Computed values

GGA-PBE predicts that alpha-sodium metaaluminate (-1.2% equibiaxial strain in (0001)) has an electron effective mass m* of 0.39 mₑ.
GGA-PBEsol predicts that GaAlAg2Te4 (I-4) has an electron effective mass m* of 0.07 mₑ.
PBE+D3(BJ) predicts that NaInCl4 (sodium tetrachloroindate) (R-3m) (under 3 GPa) has an electron effective mass m* of 0.46 mₑ.
GGA-PBEsol predicts that Ta2O5 (Pmmn) (+2.25% uniaxial strain along [010]) (remark: doubtful) has an electron effective mass m* of 0.42 mₑ.